| crystal | symmetry | functional | result |
|---|---|---|---|
| BaYON | Pca21 | DFT (r2SCAN) | enthalpy of formation -2.22 eV atom⁻¹ |
| Ga2ZnTe3Se | P1, no. 1 | r²SCAN+rVV10 | elastic stiffness constant C24 3.3 GPa; elastic stiffness constant C25 0.5 GPa; elastic stiffness constant C26 3.2 GPa; elastic stiffness constant C34 3.0 GPa; elastic stiffness constant C35 -3.6 GPa; elastic stiffness constant C36 0.0 GPa |
| Sc2HfIr3 | Cmmm | DFT (r2SCAN) | DOS at the Fermi level 0.30 per eV per atom |
| Zr4GeSb7 | Pm, no. 6 | DFT (r2SCAN) | enthalpy of formation -0.64 eV atom⁻¹ |